Calculated properties

Cs₄Pa₃UO₁₂ (Im3̄m) by r²SCAN => per-atom electron population of the occupied U(6d) states 1.6, occupied U 6d band center relative to the valence band maximum -4.18 eV, per-atom electron population of the occupied U(5f) states 2.6, occupied U 5f band center relative to the valence band maximum -1.82 eV, per-atom electron population of the occupied O(2p) states 4.7, occupied O 2p band center relative to the valence band maximum -3.08 eV
Sr₂Ni₂In (C2/c) by r²SCAN => per-atom electron population of the occupied Ni(3d) states 9.1, Ni 3d-band center vs. E_F (occupied states) -1.44 eV, per-atom electron population of the occupied In(5s) states 1.6, In 5s-band center vs. E_F (occupied states) -5.66 eV, per-atom electron population of the occupied In(5p) states 2.9, In 5p-band center vs. E_F (occupied states) -2.01 eV